At the DFT (PBEsol) level, a neutral Co antisite on the Ru site in tetragonal RuIrCo (I4mm) (supercell size: 27 atoms) (remark: doubtful) shows a M_tot per cell of 10.98 Bohr magnetons.

At the MACE-MPA-0 (machine-learned potential) level, tetragonal V8Au (I4/mmm) shows an average volume per atom of 13.8 A^3/atom.

According to r2SCAN meta-GGA, the hexagonal SrPtSb (11-20) surface (P-6m2) (9.0 Å thick film) has a DOS near EF (about ±0.2 eV) of 0.672 states/eV per atom.

At the DFT-LDA level, orthorhombic CaCu2O3 (Pmmn) shows a DOS near EF (about ±0.4 eV) of 0.277 states/eV per atom.